Calculated properties

| compound | space group | system | theory | remark | classical e⁻ capture barrier (CCD curve crossing, q<sub>initial</sub> = -2) [eV] | Marcus barrier for electron capture in charge state -2 [eV] |
|---|---|---|---|---|---|---|
| monoclinic HfO2 | P21/c | Tc on Hf's site, net spin 1 μB at charge -2 and 0 μB at charge -3 | DD-r²SCAN | one charge is never the lowest (negative U); a lower electronic state was found; the carrier changes its orbital on the way; one vibration describes it poorly; such barriers missed their lab check, and real ones can be far lower | 0.23 | 0.14 |